Calculated properties

| formula | experiment | functional | remark | result |
|---|---|---|---|---|
| P2/c MgWO4(010) on top of R-3c TeO3(10-11) | - | r2SCAN+rVV10 | - | interface separation energy 1.16 J/m²; minimum distance across the interface d_min 1.92 angstrom; interface dipole -2.27 eV |
| P63/mmc Ru(0001) on top of P63/mmc La(0001) | - | r2SCAN+rVV10 | - | interface separation energy 3.70 J/m²; minimum distance across the interface d_min 2.51 angstrom; junction contact potential 1.66 eV |
| Fm-3m RbH(100) on P63/mmc WSe2(0001) | - | r2SCAN+rVV10 | - | interface separation energy 0.267 J/m²; minimum distance across the interface d_min 3.59 angstrom; interface dipole -0.719 eV |
| I41/amd Sn(101) on top of P4/mmm CoPt(100) | - | r2SCAN+rVV10 | - | interface separation energy 3.16 J/m²; minimum distance across the interface d_min 2.61 angstrom; junction contact potential -0.429 eV |
| Fm-3m HoAs(100) on P21/c As2S3(010) | - | r2SCAN+rVV10 | - | minimum distance across the interface d_min 2.84 angstrom; interface dipole -0.243 eV |
| Pm-3m NdHg(100) on Fm-3m KF(100) | - | r2SCAN+rVV10 | this method failed a lab check: work of separation | interface separation energy 0.705 J/m² |
| Fm-3m Ca(110) on Pmc21 AlGaN2(100) [wurtzite (11-20)] | - | r2SCAN+rVV10 with HSE06 band edges | this method failed a lab check: a barrier's change between two metals on one substrate | n-type SBH 1.85 eV; p-type SBH 2.53 eV |
| GeH/WSe2 heterobilayer | - | r2SCAN+rVV10 with HSE06 band edges | - | conduction band offset (GeH relative to WSe2) 0.356 eV |
| Im-3m Li(100) on Pm-3m Ca3SnO(100), fit 2 | - | r2SCAN+rVV10 | this method failed a lab check: work of separation | interface separation energy 1.17 J/m² |
| GeBi2Te4/HfNCl heterobilayer | - | r2SCAN+rVV10 with HSE06 band edges | - | conduction band offset (GeBi2Te4 relative to HfNCl) -0.539 eV |
| Fd-3m La2Zr2O7(110)/F-43m ZnS(110) heterostructure | - | r2SCAN+rVV10 with HSE06 band edges | - | valence band offset (La2Zr2O7 relative to ZnS) -1.49 eV; conduction band offset (La2Zr2O7 relative to ZnS) 0.650 eV |
| P6322 Ni3N(0001) on top of Pm-3m NiAl(110) | - | r2SCAN+rVV10 | - | interface separation energy 4.07 J/m²; minimum distance across the interface d_min 2.27 angstrom; junction contact potential 0.331 eV |
| P42/mnm SnO2(110)/P21/m TiS3(10-1) heterostructure | - | r2SCAN+rVV10 with HSE06 band edges | - | valence band offset (SnO2 relative to TiS3) -3.11 eV; conduction band offset (SnO2 relative to TiS3) -1.35 eV |
| R-3m PdCoO2(01-12) on P63/mmc NiAs(10-10) | - | r2SCAN+rVV10 | - | interface separation energy 1.27 J/m²; minimum distance across the interface d_min 1.89 angstrom; junction contact potential -0.0834 eV |
| P-3m1 Cs2PtC2(10-10)/Fd-3m Si(100) heterostructure | - | r2SCAN+rVV10 with HSE06 band edges | - | valence band offset (Cs2PtC2 relative to Si) -0.350 eV; conduction band offset (Cs2PtC2 relative to Si) 0.0491 eV |
| Fm-3m Al(111) on top of P-3m1 SrMg2Sb2(0001), coincidence cell 2 | - | r2SCAN+rVV10 | - | minimum distance across the interface d_min 2.76 angstrom; interface dipole 0.607 eV |
| P6/mmm VB2(10-11) on P-31c Ti3O(10-11) | - | r2SCAN+rVV10 | - | interface separation energy 3.96 J/m²; minimum distance across the interface d_min 2.11 angstrom; junction contact potential 1.22 eV |
| Fm-3m Au(111)/P42/nmc HfO2(100), coincidence cell 4 | Au on HfO2: Schottky barrier for electrons 3.7 eV (film, internal photoemission) | r2SCAN+rVV10 with HSE06 band edges | this method failed a lab check: a barrier's change between two metals on one substrate | n-type SBH 3.38 eV; p-type SBH 2.93 eV |
| Fm-3m K2O(111)/P21 Te2O5(001) heterostructure, coincidence cell 2 | - | r2SCAN+rVV10 with HSE06 band edges | - | valence band offset (K2O relative to Te2O5) 2.17 eV; conduction band offset (K2O relative to Te2O5) 2.05 eV |
| Fm-3m TiN(100) on top of R3m InSe(0001) | - | r2SCAN+rVV10 | this method failed a lab check: work of separation | interface separation energy 0.520 J/m² |
| P-6m2 TaN(10-10)/I4/mmm Ba3In2O6(001) | - | r2SCAN+rVV10 with HSE06 band edges | this method failed a lab check: a barrier's change between two metals on one substrate | n-type SBH -0.410 eV; p-type SBH 2.53 eV |
| P4/nmm ZrSiS(001) on top of Fd-3m LiGa(100) | - | r2SCAN+rVV10 | - | interface separation energy 0.650 J/m²; minimum distance across the interface d_min 2.32 angstrom; junction contact potential 1.03 eV |
| Fm-3m Mg2Si(111) on top of Fm-3m BaO(100) | - | r2SCAN+rVV10 | - | interface separation energy 0.988 J/m²; minimum distance across the interface d_min 1.95 angstrom; interface dipole 2.28 eV |
| Fm-3m VN(100) on top of Pbam PbZrO3(001) | - | r2SCAN+rVV10 | this method failed a lab check: work of separation | interface separation energy 2.35 J/m² |